First-principles data

Task: estimate the LDA result for a 2D sheet of rhombohedral CuZnAsBr [R3m] (1L nanosheet).
Answer: electronic DOS in a window of about ±0.2 eV centered on the Fermi energy 0.249 states/eV per atom

Task: estimate the PBEsol+U result for a nitrogen-for-oxygen substitution (site 5 of 5) in tetragonal Ba4Zr2HfTiO12 [I4mm] (N doping level: 8.33%).
Answer: calculated width of the largest electronic gap close to E_F 1.815 eV and calculated energy gap between occupied and unoccupied states 0.204 eV

Q: What does r²SCAN give for Nb2Ti2CN3 [Cmmm]?
A: The electronic DOS in a window of about ±0.4 eV centered on the Fermi energy is 0.370 states/eV per atom.

Q: What does r²SCAN+SOC give for a (100) slab of TaWGe2Si2 (~8 Å thick, indexed on the ordered crystal's axes)?
A: The WF is 4.43 eV.

Task: estimate the PBEsol result for a tungsten-for-hafnium substitution in rhombohedral Hf2CN [R-3m] (substituted fraction x = 1/14).
Answer: substitution energy 2.82 eV

Q: What does WC give for a (1 1 1)-oriented surface of L12 ScAl3 [Pm-3m] (d_slab = 9.4 Å) (remark: doubtful)?
A: The electronic DOS in a window of about ±0.2 eV centered on the Fermi energy is 0.488 states/eV per atom.

Q: What does LAK give for a (1 0 0)-oriented surface of orthorhombic AlB2N3 [Imm2] (d_slab = 5.5 Å)?
A: The E_vac − E_CBM is 2.84 eV.

Task: estimate the HSE06@PBE result for a (0 1 0)-oriented surface of monoclinic Li2ZrO3 [C2/c] (d_slab = 9.1 Å).
Answer: valence band maximum below the vacuum level 6.72 eV

Q: What does PBEsol give for α-Sn [Fd-3m]?
A: The length of lattice vector a is 6.537 angstrom, the mass density is 5.645 g/cm^3, the average nearest-neighbor distance ⟨d_NN⟩ is 2.831 angstrom and the smallest separation between two non-hydrogen atoms is 2.831 angstrom.
When it is measured, a = 6.491 Å (diamond cubic, phase stable below 13.2 C) and the density is 5.765 g/cm³ (gray tin).

Task: estimate the r²SCAN result for a (1 0 0)-oriented surface of orthorhombic NbWSi4 [Cmmm] (d_slab = 6.9 Å).
Answer: surface energy σ 2.27 J m-2

Q: What does rev-vdW-DF2 give for a (1 1 0)-oriented surface of L10 PdPt (d_slab = 17.5 Å) (remark: doubtful: it includes the strain energy of another functional's geometry)?
A: The surface energy σ is 2.08 J m-2.

Q: What does r²SCAN give for a tin-for-aluminum substitution in AlN (substituted fraction x = 1/18)?
A: The total spin magnetic moment of the cell is 1 μ_B and the largest local spin magnetic moment μ_spin is 0.177 μ_B.

Task: estimate the PBE+D3 result for a (1 0 0)-oriented surface of tetragonal Mg2SnSiN4 [I-4] (d_slab = 7.1 Å).
Answer: WF 5.12 eV

Task: estimate the PBE result for the (100) surface of LaLuO3 [Pnma] (9.0 Å film).
Answer: valence band maximum below the vacuum level 5.34 eV

Task: estimate the LDA result for a (11-20)-oriented surface of rhombohedral ordered Ga0.4In0.6As [R3m] (d_slab = 6.3 Å).
Answer: valence band maximum below the vacuum level 5.13 eV

Task: estimate the PBEsol result for a (1 1 0)-oriented surface of tetragonal WMoGeSi3 [P4mm] (d_slab = 9.1 Å).
Answer: electronic DOS in a window of about ±0.2 eV centered on the Fermi energy 0.491 states/eV per atom